| Compound | Space group | System | Functional | Remark | Energy of substitution [eV] |
|---|---|---|---|---|---|
| Ti3Fe4P4 | Immm | Mo incorporated on the Ti sublattice (6-fold site), site fraction 1/9 | SevenNet-0 (machine-learned potential) | - | 1.55 |
| CaTi2O4 | Cmcm | Ag substituting for Ca, 1 in 6 | r2SCAN+SOC | doubtful: it includes the strain energy of another functional's geometry | 4.43 |